Calculated properties

DFT-PBEsol predicts that wurtzite LiBr (P6_3mc, hexagonal) has a formation energy of -1.66 eV/atom. As measured, LiBr (NaCl type, Fm-3m) has a formation enthalpy of -83.9 kcal/mol (298 K).
r²SCAN+SOC predicts that tetragonal Zr2CN (P4/mmm, tetragonal) has a density of states within about 0.2 eV of the Fermi level of 0.236 states/eV per atom and a mean Fermi velocity of 8.543 10⁵ m/s.
DFT-PBE gives orthorhombic AgCuHgI4 (P222, orthorhombic) ((100) biaxial strain, ε = +2.4%) an energy relative to the unstrained cell of 1.872 meV/atom and a mean in-plane stress, positive in tension of 0.343 GPa.
PET-OMAD-S (machine-learned potential) predicts that a two-dimensional structure of V2O5 (strained +0.75% along both in-plane axes) has an energy relative to the unstrained cell of 0.894 meV/atom and a mean in-plane stress, positive in tension of 1.256 N/m.
WC predicts that Ag2ClBr (P4/mmm) has a volume of 20.0 Å³/atom.
DFT-PBE predicts that hexagonal TiCoGe (P-62m, hexagonal) (+1.5% biaxial strain in (0001), no Poisson relaxation) has a largest spin moment on one atom of 0.333 μB, an energy relative to the unstrained cell of 6.339 meV/atom and a mean in-plane stress, positive in tension of 4.944 GPa.
DFT-PBE predicts that tetragonal Sr2ZrNbO6 (P4/mmm, tetragonal) has a lattice constant a of 4.117 Å, a lattice constant c of 8.241 Å, a density of 5.414 g/cm³, a mean distance to the nearest neighbour of 2.213 Å, a shortest distance from Sr to its first shell of neighbours of 2.895 Å and a longest distance from Sr to its first shell of neighbours of 2.929 Å.
PET-MAD-S 1.6 (machine-learned potential) gives In3Ga2P4As (R3m) a formation energy of -0.40 eV/atom.